First-principles data

crystal  case  method  remark  result
Si(111) surface with each topmost Si atom bonded to one Br atom  etch step (*Si)3SiBr + HF(g) → (*Si)3SiF + HBr(g) (HF replacing Br), periodic slab with a lateral area of 1.15 nm²  r2SCAN+rVV10  not checked against measurements  reactant adsorption energy (negative if bound) -0.21 eV; overall reaction energy (isolated reactants to isolated products) -0.20 eV; reaction energy from separated reactants to adsorbed products -0.45 eV; desorption energy E_des of the volatile product 0.25 eV
amorphous SiO2 surface with an OH density of 4.1 nm⁻²  reaction Ru(dmbd)(CO)3 → Ru(dmbd)(CO)2* + CO (Ru(dmbd)(CO)3 = tricarbonyl(2,3-dimethylbutadiene)ruthenium) at a full inhibitor layer of butylphosphonic acid (bound by BuPO3H2 + OH* → PC4H10O3* + H2O; 3.4 per nm²), 1.45 nm² slab cell, gas phase at 10 Pa  transition-state theory on HSE06-D3(BJ)//r2SCAN+rVV10  not checked against measurements; from a constrained structure, not a true saddle; one patch of a glass that a learned potential made; the slab has a lower form; with estimated vibrations  log10 of the rate constant from the adsorbed state in s⁻¹ at 250 °C -39.9
InGaZnO4 (amorphous, low density, 4.75 g/cm³)  Ga atom (bonded to 4 O at 1.80 to 1.86 Å), quenched sample no. 6, free of defects  LAK on r2SCAN geometries  such values missed their lab check; a learned potential made the glass  quadrupole interaction constant C_Q of the ⁷¹Ga nucleus 15.3 MHz
Mo(110), with half a layer of O in threefold hollows (2×1)  C atom (bonded to 3 H and C) of intact adsorbed EtOH, coverage 0.89 per nm²  RPBE ΔSCF on r2SCAN+rVV10 geometries  the hole is probably overscreened in this small cell  Fermi-referenced C 1s XPS binding energy calibrated to a single measured peak 285.88 eV